(2×2) phase of fcc-site O on Ir(111) at 1/4 ML coverage, surface Ir atom (bonded to 9 Ir, and to N of the adsorbate; 1.1 Å below the adsorbate-free surface's top heavy atom) beside reacted Co(CO)3(NO) (split into C2CoNO3 (on Ir) and CO (on Ir and O)), coverage 0.98 per nm² / PBEsol ΔSCF on r²SCAN+rVV10 geometries (remark: its lab check passed, but had no case like this; other products may be lower) / core-level Ir 4f7/2 binding energy (from the Fermi level, calibrated to one measured line): 60.70 eV / core-level Ir 4f7/2 binding-energy shift (relative to the substrate's own line): -0.11 eV